M-phase (P21/c) HfO<sub>2</sub> (-111) film with 6 layers of metal ions and vacuum on both sides, 2×1 cell, bare, 2 La and 1 V_O per 87 Å² cell with La substituted for Hf, dopants in the middle layers | LDA on r²SCAN+rVV10 geometries (remark: not checked against measurements) | solution energy (taking up hexagonal La2O3 and giving off monoclinic HfO2) 1.017 eV per La | magnitude of the change on doping in the vacuum-level step 0.36 eV
freestanding (10-10)-oriented film of wurtzite AlN (P63mc, 6 cation layers thick), p(3×2), clean surfaces, 1 La on Al sites per 92 Å², dopants one cation layer below the surface | LDA on r²SCAN+rVV10 geometries (remark: not checked against measurements) | solution energy (taking up rock-salt LaN and giving off wurtzite AlN) 1.978 eV per La | change on doping in the vacuum-level step (face near the dopants minus far face) -0.63 eV
M-phase (P21/c) ZrO<sub>2</sub> (111) film with 6 layers of metal ions and vacuum on both sides, Zr-site La doping in the outermost metal layer, 2 La and 1 vacant O site per 49 Å² of film, uncapped | r²SCAN+rVV10 (remark: not checked against measurements) | solution energy (taking up hexagonal La2O3 and giving off monoclinic ZrO2) -0.714 eV per La | change on doping in the vacuum-level step (face near the dopants minus far face) -0.53 eV